First-principles data

RPBE//rev-vdW-DF2 run on RuO(ads) on Ru(10-11) (remark: the same calculation in rev-vdW-DF2 missed its lab check) finished: formation energy (against Ru(s), H2O(g) and H2(g)) = 0.66 eV
HISS run on O_i in amorphous InGaZnO4, site with a peroxide configuration at q = 0, one O bonded to two In (2.16, 2.40 Å), the other to Ga (1.86 Å) and In (2.24 Å), EF at the CBM, referenced to ½O2 (remark: a learned potential made the glass; not checked against measurements, and a related check on crystals missed; a single hole may be bound too weakly; one site in one model) finished: formation energy (charge -1) = -0.27 eV
optB88-vdW//rev-vdW-DF2 run on CH3N(CH)CH(ads) on Mo(110) (remark: the same calculation in rev-vdW-DF2 missed its lab check) finished: formation energy (against CH4(g), NH3(g) and H2(g)) = 2.32 eV